Simulation summary

r²SCAN ΔSCF on r²SCAN+rVV10 geometries predicts that a surface Mo atom (bonded to O and 10 Mo, and to C and Zn of the adsorbate; 1.0 Å below the adsorbate-free surface's top heavy atom) beside intact adsorbed ZnEt2 on Mo(110) surface with a 1/2 ML (2×1) oxygen overlayer in threefold sites (θ = 0.89 nm⁻²) (remark: its lab check passed, but had no case like this; at best metastable, as a reacted form is lower) has a Mo 3d5/2 binding energy (referenced to the Fermi level, calibrated to one measured line) of 228.19 eV, a Mo 3d5/2 relative binding energy (substrate line set to zero) of 0.29 eV, an initial-state part of BE(Mo 3d5/2) − BE(substrate Mo 3d5/2) of 0.46 eV and a relaxation contribution to the Mo 3d5/2 chemical shift with respect to the substrate peak of -0.17 eV.